{"compound": "C₂₀H₃₂Cl₂MnN₄O₁₂", "space_group": "#2", "method": "r2SCAN+rVV10 shifted to the HSE06 gap", "theoretical onset energy in excess of the band gap Eg [eV]": 0.33, "direct absorption onset at α = 10 μm⁻¹ [eV]": 3.74, "direct-transition absorption coefficient α(589 nm) [per μm]": 0.00, "limiting efficiency of a 0.5-micrometre-thick solar cell based on the direct absorption spectrum [%]": 4.1}
{"compound": "CaAu₃ intermetallic", "space_group": "#194", "method": "r2SCAN", "average atomic basin volume of calcium from Bader analysis [Å³]": 12.0, "average atomic basin volume of gold from Bader analysis [Å³]": 22.4}